r²SCAN run on WC-type NbN (P-6m2), dilute Te solute finished: heat of solution of Te on N's site = 7.26 eV, heat of solution of Te on N's site at saturation = 7.87 eV, change of volume by one atom of Te on N's site = 21.8 Å³